DFT results

Hf2Se3S, sheet | PBEsol (remark: doubtful: the cell and its end members may not have kept one structure) | mixing enthalpy ΔH_mix with respect to HfS2 and HfSe2 in the same 2D structure 1.286 meV atom⁻¹
Hf2SeS3, sheet | PET-OMAD-S (machine-learned potential) | mixing enthalpy ΔH_mix with respect to HfS2 and HfSe2 in the same 2D structure -0.518 meV atom⁻¹